| Compound | Symmetry | Case | Functional | Remark | Result |
|---|---|---|---|---|---|
| In<sub>3</sub>Se<sub>4</sub> | #215 | - | mBEEF | - | average DOS within approximately ±0.4 eV of the Fermi level 0.353 states/eV per atom |
| Ni4Cu3Zn | I4/mmm | (100) surface, 4.0 Å film | HSE06 | doubtful: the cells may be in different spin or electronic states, so their differences needn't come from the stated change | WF 4.29 eV |
| Pt<sub>5</sub>In | #189 | Co substituting for Pt (Co<sub>Pt</sub>) (next to 3 In and 9 Pt), 20% Co substitution | AM05 | - | average DOS within approximately ±0.4 eV of the Fermi level 1.024 states/eV per atom; spin polarization ratio near the Fermi energy -49.34 %; net magnetic moment of the simulation cell (spin only) 2.119 μ_B; largest on-site spin moment 1.758 μ_B |
| ZrMoSe<sub>4</sub> | #8 | - | optPBE-vdW | doubtful: it includes the strain energy of another functional's geometry | E<sub>form</sub> -0.89 eV/atom |